Calculated properties

hafnium nitride Hf11N12 (space group P-1); r2SCAN; elastic shear modulus: 175 GPa; Young's modulus: 430 GPa
O3-ScNaO2 (space group R-3m); r2SCAN+rVV10; elastic shear modulus: 82 GPa; Young's modulus: 200 GPa
intermetallic TaMnPt2 (space group P4/mmm); r2SCAN; elastic shear modulus: 111 GPa; Young's modulus: 283 GPa
yttrium niobium nitride YNbN2 (space group Pnma); r2SCAN; elastic shear modulus: 135 GPa; Young's modulus: 337 GPa
scandium rhodium phosphide Sc2Rh6P (space group Fm-3m); r2SCAN; elastic shear modulus: 65 GPa; Young's modulus: 175 GPa
RuAs (space group Pnma); r2SCAN; elastic shear modulus: 86 GPa; Young's modulus: 223 GPa
scandium niobium germanide Sc2Nb3Ge3 (space group Amm2); r2SCAN+rVV10; elastic shear modulus: 83 GPa; Young's modulus: 209 GPa
indium tungsten oxide InWO4 (space group P-1); r2SCAN; elastic shear modulus: 77 GPa; Young's modulus: 204 GPa
Sc2AsS (space group Pnma); r2SCAN; elastic shear modulus: 61 GPa; Young's modulus: 150 GPa
strontium calcium tin oxide SrCa3Sn4O12 (space group Pm); r2SCAN+rVV10; elastic shear modulus: 88 GPa; Young's modulus: 226 GPa
scandium molybdenum oxide ScMoO4 (space group P-1); r2SCAN; elastic shear modulus: 78 GPa; Young's modulus: 205 GPa
yttrium ruthenium oxide Y3RuO7 (space group C2221); r2SCAN; elastic shear modulus: 83 GPa; Young's modulus: 211 GPa
beta-TeO2; r2SCAN+D4; elastic shear modulus: 19 GPa; Young's modulus: 48 GPa; vs experiment: TeO2 (P41212): Young's modulus 45 GPa; TeO2 (tetragonal, P41212): shear modulus 20.42 GPa (293 K, Hill average from single-crystal constants, ultrasonic pulse)
palladium zirconium fluoride PdZrF6 (space group R-3); r2SCAN+rVV10; elastic shear modulus: 18 GPa; Young's modulus: 44 GPa
Ti7TaN8 (space group Fm-3m); PBEsol; elastic shear modulus: 196 GPa; Young's modulus: 484 GPa
intermetallic Hf2PdAl3 (space group P63/mmc); r2SCAN; elastic shear modulus: 90 GPa; Young's modulus: 223 GPa
Ca5Ag3 (space group I4/mcm); r2SCAN; elastic shear modulus: 13 GPa; Young's modulus: 35 GPa
potassium platinum telluride K2Pt3Te4 (space group Fmmm); r2SCAN+rVV10; elastic shear modulus: 10 GPa; Young's modulus: 28 GPa
calcium magnesium antimonide CaMgSb (space group I4/mmm); r2SCAN+rVV10; elastic shear modulus: 34 GPa; Young's modulus: 82 GPa
magnesium scandium iridium fluoride Mg8ScIr7F48 (space group R-3); r2SCAN; elastic shear modulus: 27 GPa; Young's modulus: 62 GPa
intermetallic CaHfPt (space group P4/nmm); r2SCAN; elastic shear modulus: 28 GPa; Young's modulus: 75 GPa
tetragonal spinel Cu2GeO4; r2SCAN+U; elastic shear modulus: 61 GPa; Young's modulus: 157 GPa
niobium phosphide NbP2 (space group C2/m); r2SCAN; elastic shear modulus: 111 GPa; Young's modulus: 271 GPa
intermetallic Sr2MgAl3 (space group Cm); r2SCAN; elastic shear modulus: 28 GPa; Young's modulus: 68 GPa
yttrium iridium oxide Y3IrO (space group Cmcm); r2SCAN+rVV10; elastic shear modulus: 43 GPa; Young's modulus: 112 GPa
ZrGe2 (space group Fddd); r2SCAN; elastic shear modulus: 88 GPa; Young's modulus: 212 GPa
magnesium zirconium oxide MgZrO3 (space group P21/c); r2SCAN; elastic shear modulus: 77 GPa; Young's modulus: 198 GPa
niobium hydride NbH (space group Cccm); r2SCAN; elastic shear modulus: 68 GPa; Young's modulus: 182 GPa
tantalum cobalt boride TaCoB2 (space group Pnma); r2SCAN; elastic shear modulus: 194 GPa; Young's modulus: 482 GPa
BaErCuS3 (space group Cmcm); r2SCAN; elastic shear modulus: 33 GPa; Young's modulus: 85 GPa
zirconium titanium nitride Zr2TiN3 (space group Immm); r2SCAN; elastic shear modulus: 162 GPa; Young's modulus: 405 GPa
Ca2Ba2P2O (space group I4/mmm); r2SCAN+rVV10; elastic shear modulus: 36 GPa; Young's modulus: 88 GPa